{"formula": "Ga3Pt4HfCa2", "sg": "P-4m2, tetragonal", "xc": "r²SCAN", "σ_abs/V for a small spherical nanoparticle in water at λ = 400–700 nm [μm²/μm³]": 22, "σ_abs/V for a small spherical nanoparticle in water at λ = 700–1350 nm [μm²/μm³]": 5.7}
{"formula": "Ni2CoMo", "sg": "Cmcm, orthorhombic", "xc": "r²SCAN", "maximum sphere-projected spin moment [μB]": 1.42}